Simulation summary

the transition state for the gas-phase ligand-exchange reaction CrO₂Cl₂ + SiH₂Cl₂ → CrH(O)₂Cl + SiHCl₃ (singlet reaction channel) was studied in ωB97X-D3(BJ), where its distance between the Cr and Cl atoms of the bond being broken equals 2.34 Å, its Mayer bond order (MBO) of the Cr–Cl bond being broken equals 0.68, its distance between the Si and H atoms of the bond being broken equals 1.62 Å, its Mayer bond order (MBO) of the Si–H bond being broken equals 0.43, its length of the forming Cr–H bond equals 1.66 Å and its Mayer bond order (MBO) of the Cr–H bond being formed equals 0.45.